[HSE06 ΔSCF on r²SCAN+rVV10 geometries] amorphous SiO2 with 4.1 OH per nm², C atom (in C2H6HfO2; bonded to 3 H and O; 3.2 Å above the adsorbate-free surface's top heavy atom) of the adsorbed product of the step O-H* + O-Hf(OMe)3* → (O)2Hf(OMe)2* + MeOH (earlier: Hf(OMe)4 monomer binds at O-H and loses OMe as MeOH), coverage 0.69 per nm² (remark: its lab check passed, but had no case like this; one small patch, and a learned potential made the glass; the surface is metastable, as it has a lower form; the product may have lower forms): BE(C 1s) relative to E_vac of the surface prior to adsorption (single-line experimental calibration) = 292.36 eV